Calculated properties

## Ti5ZrN6 (P-3m1, trigonal)
PET-OMat-S (machine-learned potential) results
arithmetic mean of the Voigt and Reuss shear moduli: 149.6 GPa
Hill-averaged Young's modulus: 377.9 GPa
C11: 453.8 GPa
C12: 160.9 GPa
C13: 180.0 GPa
C33: 438.7 GPa

## CuCo2BiO4 (C2/m, monoclinic)
GGA-PBEsol results
arithmetic mean of the Voigt and Reuss shear moduli: 62.93 GPa
Hill-averaged Young's modulus: 167.1 GPa
νH: 0.328
longitudinal acoustic velocity (polycrystalline average): 5.407 km s⁻¹
shear sound speed (polycrystalline): 2.736 km s⁻¹
Debye temperature from elastic wave velocities: 407.9 K